DFT results

formula  system  functional  remark  E − E(AbBcA BaCcB) [meV per unit cell]  interlayer spacing d (between the facing atomic planes) [angstrom]
bilayer of α-In2Se3-type In2S3 (fourfold side up) on α-In2Se3-type In2S3 (fourfold side down) midway between AbBcA BaCcB and AbBcA CbAaC stacking  εxx = εyy = +2%, atomic planes listed from the bottom, A/B/C for anions and a/b/c for cations  LDA  not checked against measurements  27.35  2.879